When Bi2AsS2 (C2/m) is calculated with r²SCAN+rVV10, the formation energy per atom is -0.30 eV/atom.

We ran r²SCAN+rVV10 on orthorhombic (H3O)NO3 (oxonium nitrate) (Pna2_1) and found that its formation energy per atom is -0.74 eV/atom.